Cu1 Sb3 Zr2 (P-4m2, no. 115), neutral Sb-site vacancy (5-fold site), 24-atom host supercell | DFT (PBE) | density of electronic states g(E) within roughly 0.4 eV on either side of the Fermi level: 0.637 states/eV per atom
As3 Br3 Sb4 (P-1, no. 2), Te substitutional on Br (next to 6 Sb), 1-in-9 replacement | PBE+D3 | density of electronic states g(E) within roughly 0.4 eV on either side of the Fermi level: 0.255 states/eV per atom
Ta2ZnS4 (P-3m1), Cd substituting for Zn, 1 in 4 | PBE+D3(BJ) | density of electronic states g(E) within roughly 0.4 eV on either side of the Fermi level: 0.265 states/eV per atom
Hf2 Se6 Ti1 (P-3m1, no. 164) | r²SCAN+D3(BJ) | density of electronic states g(E) within roughly 0.4 eV on either side of the Fermi level: 0.137 states/eV per atom
B5 C1 La1 (P4mm, no. 99) | DFT (PBE) | density of electronic states g(E) within roughly 0.4 eV on either side of the Fermi level: 0.241 states/eV per atom
W3Mo5N8 (Cm), neutral N vacancy (site 3 of 6), 32-atom cell | r²SCAN+SOC | density of electronic states g(E) within roughly 0.4 eV on either side of the Fermi level: 0.368 states/eV per atom
C1 N1 Ti2 (Pmmn, no. 59), neutral H in an interstitial position, 32-atom host supercell | DFT (PBEsol) | density of electronic states g(E) within roughly 0.4 eV on either side of the Fermi level: 0.294 states/eV per atom
WZrSeTe3 (P3m1), neutral W vacancy, 24-atom cell | rev-vdW-DF2 | density of electronic states g(E) within roughly 0.4 eV on either side of the Fermi level: 0.673 states/eV per atom
Ga2NP (P3m1) | revTPSS | density of electronic states g(E) within roughly 0.4 eV on either side of the Fermi level: 0.069 states/eV per atom
rhombohedral MoB₂, neutral O in an interstitial position, 24-atom host supercell | DFT (PBEsol) | density of electronic states g(E) within roughly 0.4 eV on either side of the Fermi level: 0.227 states/eV per atom
A15 V3Si (Pm-3n) | LAK | density of electronic states g(E) within roughly 0.4 eV on either side of the Fermi level: 1.148 states/eV per atom
Co2 Fe4 Ni1 Pd1 (Pmma, no. 51) | optB88-vdW | density of electronic states g(E) within roughly 0.4 eV on either side of the Fermi level: 1.117 states/eV per atom | spin polarization P close to the Fermi level: -36.46 % | highest spin moment of any atom: 2.652 μ_B
Co2 Ni1 Si6 (P-3m1, no. 164), Fe substitutional on Co, 1-in-8 replacement | DFT-LDA | density of electronic states g(E) within roughly 0.4 eV on either side of the Fermi level: 0.269 states/eV per atom
Al2 Cu1 O4 (I4₁/amd, no. 141), Co substitutional on Cu, 1-in-4 replacement | DFT (PBE) | density of electronic states g(E) within roughly 0.4 eV on either side of the Fermi level: 0.406 states/eV per atom | spin polarization P close to the Fermi level: -81.56 % | total spin moment per cell: 5.97 μ_B | highest spin moment of any atom: 2.795 μ_B
Hf3 Sn1 Zr4 (Pmm2, no. 25), neutral antisite Hf on the Zr sublattice (next to 5 Hf, 1 Sn and 6 Zr), 32-atom host supercell | DFT (PBE) | density of electronic states g(E) within roughly 0.4 eV on either side of the Fermi level: 1.036 states/eV per atom
As1 Ga2 N1 (Pmn2₁, no. 31) | DFT (PBE) | density of electronic states g(E) within roughly 0.4 eV on either side of the Fermi level: 0.089 states/eV per atom
HfTi3N4 (R-3m), neutral Ti vacancy (site 2 of 2), 32-atom cell | LAK | density of electronic states g(E) within roughly 0.4 eV on either side of the Fermi level: 0.328 states/eV per atom
BaPtSb (P-6m2), P substituting for Sb, 1 in 8 | DFT (PBEsol) | density of electronic states g(E) within roughly 0.4 eV on either side of the Fermi level: 0.621 states/eV per atom
Ge1 Mo1 Si3 W1 (Cm, no. 8) | DFT (PBEsol) | density of electronic states g(E) within roughly 0.4 eV on either side of the Fermi level: 0.154 states/eV per atom
rock-salt TiC | DFT (PBEsol) | density of electronic states g(E) within roughly 0.4 eV on either side of the Fermi level: 0.155 states/eV per atom
Ge2 Hf1 Si2 Ti1 (C2, no. 5) | DFT (PBE) | density of electronic states g(E) within roughly 0.4 eV on either side of the Fermi level: 0.355 states/eV per atom
Mo1 S2 Se2 Ti1 (P3m1, no. 156) | DFT-LDA | density of electronic states g(E) within roughly 0.4 eV on either side of the Fermi level: 0.297 states/eV per atom
Mo1 Se1 Te1 (Pm, no. 6) | DFT-LDA | density of electronic states g(E) within roughly 0.4 eV on either side of the Fermi level: 0.356 states/eV per atom
Cs2 Cu1 F6 (Fm-3m, no. 225), O substitutional on F, O doping level: 4.17% | DFT (PBEsol) (remark: doubtful) | density of electronic states g(E) within roughly 0.4 eV on either side of the Fermi level: 0.449 states/eV per atom | spin polarization P close to the Fermi level: 49.18 % | total spin moment per cell: 3.786 μ_B